orthorhombic KYbMo2O8 (No. 60) | r2SCAN | E_VBM − E_VBM(opposite spin) 0.14 eV | energy of the other spin channel's band edge above the conduction band minimum 2.95 eV
Pd5Cu5Ag2 (P-1) | r2SCAN | mean atoms-in-molecules (AIM) basin volume for Pd 15.8 Å^3 | mean atoms-in-molecules (AIM) basin volume for Cu 11.7 Å^3 | mean atoms-in-molecules (AIM) basin volume for Ag 15.1 Å^3
triclinic MgTi5S10 (No. 2) | r2SCAN | g(EF) 0.46 per eV per atom
trigonal Zr3Te4S2 (No. 156) | r2SCAN+rVV10 | mean atoms-in-molecules (AIM) basin volume for Zr 14.2 Å^3 | mean atoms-in-molecules (AIM) basin volume for Te 38.0 Å^3 | mean atoms-in-molecules (AIM) basin volume for S 29.9 Å^3